Computed values

Ti₂TaNb₈ (C2/m), (110) surface plane, film thickness 8.6 Å / PET-OMat-S (machine-learned potential) / surface energy: 2.08 J/m²
WSSe (Pnma) / DFT (r2SCAN) / hole mass (harmonic mean over directions): 0.755 m_e